DFT results

We ran detailed balance with unit sticking on rev-vdW-DF2 on Ru(PhEt)(chd) adsorbed on Ru(10-11) (PhEt: ethylbenzene, chd: 1,3-cyclohexadiene) (remark: this method missed its lab check on binding energies) and found that its log10 of the desorption rate constant in s⁻¹ (200 °C) is -4.6, its log10 of the desorption rate constant in s⁻¹ (300 °C) is -0.6 and its log10 of the desorption rate constant in s⁻¹ (400 °C) is 2.1.
We ran r2SCAN+rVV10 on the reaction O-ZnEt* + N2O → O-Zn(OEt)* + N2 (oxidant's insertion; following O-H* + ZnEt2 → O-ZnEt* + C2H6; the grafted Zn is bonded to one O and one OH of the surface) on hydroxylated wz-ZnO(0001) with 5.6 bridging OH per nm² (A = 1.08 nm² per surface cell) (remark: a structure isn't fully relaxed; the polar slab has an unscreened field) and found that its zero-point correction to the activation barrier (from the adsorbed state) is -0.10 eV and its zero-point correction to the transition-state energy (relative to the separated reactants) is -0.07 eV.
We ran transition-state theory on optB88-vdW//r2SCAN+rVV10 on the reaction O-[C2H6ClSi]* + HfCl4 → O-HfCl3* + [C2H6ClSi]Cl at a full inhibitor layer of dichlorodimethylsilane (bound by SiMe2Cl2 + H* → SiC2H6Cl* + HCl; 2.8 per nm²) on a-SiO2 (4.1 OH/nm²) (1.45 nm² periodic slab, gas held at 10 Pa) (remark: not checked against measurements; one patch of a glass that a learned potential made; the slab has a lower form; with estimated vibrations) and found that its log10 of the rate constant of the reaction from the adsorbed state in s⁻¹ (250 °C) is -5.5.
When the reaction GeBrI2(g) + e⁻ → GeBrI⁻(g) + I(g) is calculated with B2GP-PLYP-D3(BJ)//ωB97X-D3(BJ) (remark: not checked against measurements), the thermochemical threshold energy at 0 K is -0.69 eV.